The reaction [C4H12NSi]* + Mo(MeCp)(CO)2(NO) → [C4H12NSi]Mo(MeCp)(CO)(NO)* + CO (Mo(MeCp)(CO)2(NO) = dicarbonyl(methylcyclopentadienyl)(nitrosyl)molybdenum) at a full inhibitor layer of bis(dimethylamino)dimethylsilane (bound by SiMe2(NMe2)2 + H* → SiC4H12N* + C2H7N; 1.8 per nm²), less one molecule per cell, on amorphous Al2O3 surface bearing 7.2 OH groups per nm² (1.11 nm² slab cell, gas phase at 10 Pa) was studied in transition-state theory on optB88-vdW//r²SCAN+rVV10 (remark: not checked against measurements; an unconfirmed saddle; one patch of a glass that a learned potential made; the slab has a lower form; with estimated vibrations), where its log10 of the rate constant of the reaction from the adsorbed state in s⁻¹ (250 °C) equals -7.3.
Within transition-state theory on HSE06-D3(BJ)//r²SCAN+rVV10, the reaction O-H* + SiH3(NSi2H6) → O-SiH2(NSi2H6)* + H2 on amorphous SiO2 surface bearing 4.1 OH groups per nm² (1.45 nm² slab cell, gas phase at 10 Pa) (remark: r2SCAN+rVV10 missed its lab check on sticking probabilities; one patch of a glass that a learned potential made; the slab has a lower form; with estimated vibrations) is found to have a log10 of the rate constant of the reaction from the adsorbed state in s⁻¹ (250 °C) of -3.0.
Within transition-state theory on optB88-vdW//r²SCAN+rVV10, the reaction O-[C3H9Si]* + Hf(NMe2)4 → O-Hf(NMe2)3* + [C3H9Si]NMe2 (Hf(NMe2)4 = tetrakis(dimethylamido)hafnium) at a full inhibitor layer of chlorotrimethylsilane (bound by SiMe3Cl + H* → SiC3H9* + HCl; 2.5 per nm²), less one molecule per cell, on amorphous HfO2 surface bearing 6.7 OH groups per nm² (1.19 nm² slab cell, gas phase at 10 Pa) (remark: not checked against measurements; from a constrained structure, not a true saddle; one patch of a glass that a learned potential made; other bonds change too; with estimated vibrations) is found to have a log10 of the rate constant of the reaction from the adsorbed state in s⁻¹ (250 °C) of -2.8.
The reaction N-H* + Mo(PhEt)2 → N-Mo(PhEt)(PhEt·H)* (Mo(PhEt)2 = bis(ethylbenzene)molybdenum) on amorphous Si3N4 film surface with NH2 and NH site densities of 4.3 and 4.3 nm⁻², respectively (1.16 nm² slab cell, gas phase at 10 Pa) was studied in transition-state theory on rev-vdW-DF2//r²SCAN+rVV10 (remark: this method missed its lab check on sticking probabilities; a lower path may exist; crowded by its periodic images; its edge-sharing tetrahedra may be unusually reactive; one patch of a glass that a learned potential made; the slab has a lower form; with estimated vibrations), where its log10 of the rate constant of the reaction from the adsorbed state in s⁻¹ (250 °C) equals -7.0.